First-principles data

Formula	Space group	Case	Method	Remark	Direct multiphonon capture cross-section at 300 K (electron capture at charge -1) [cm²]	Direct multiphonon capture cross-section at 150 K (electron capture at charge -1) [cm²]	Direct multiphonon capture cross-section at 450 K (electron capture at charge -1) [cm²]	Direct multiphonon capture coefficient at 300 K (electron capture at charge -1) [cm³/s]	Activation energy of the capture cross-section near 300 K (electron capture at charge -1) [eV]
monoclinic HfO2	P21/c	interstitial O, net spin 1 μB at charge -1 and 0 μB at charge -2	HSE06 + one-dimensional multiphonon theory	one charge is never the lowest (negative U); such values missed their lab check badly, and real capture can be far faster	2.1e-21	1.8e-23	3.9e-20	2e-14	0.19